| crystal | space group | case | method | remark | result |
|---|---|---|---|---|---|
| Ga5Al3As4Sb4 | Cm | neutral Al vacancy (site 3 of 3), 32-atom cell, from the pure elements | LDA | doubtful: it includes the strain energy of another functional's geometry | defect formation energy 3.09 eV |
| Al₄IrPd₃ | R3, #146 | Ag_Ir defect, 1 out of 4 | PBEsol | - | ΔE_sub 1.00 eV |
| Ag₂CdS₂Se₂Si | Fmm2, #42 | (110) face, 14.1 Å slab | HSE06 | - | surface formation energy 0.55 J/m2 |
| AuPd₂Zn₆ | P6̄2m, #189 | neutral Pd_Zn defect (12-fold site), 27-atom cell, chemical potentials of the pure elements | PBEsol | - | defect formation energy -0.43 eV |
| FeGa₂Ni₅ | I4/mmm, #139 | - | PBEsol | - | transverse sound velocity vt of the polycrystalline aggregate 2.982 km s⁻¹; θD from the mean sound velocity 444.2 K |
| Ga2Al2BAs5 | R3m | Sn substituting for Al (site 2 of 2), 1 in 8 | r²SCAN+rVV10 | doubtful | ΔE_sub 2.04 eV |
| TaCu2Zn3 | P4/mmm | (110) surface, 6.0 Å film | r2SCAN | - | work function Φ 4.50 eV |
| Mn₃Si | Fm3̄m, #225 | Pt_Si defect, 1 out of 8 | PBEsol | doubtful | density of states N(E) averaged over approximately EF ± 0.4 eV 0.995 states/eV per atom; spin polarization P close to the Fermi level 57.99 %; total spin magnetic moment of the cell 6.204 μB; highest spin moment of any atom 2.194 μB |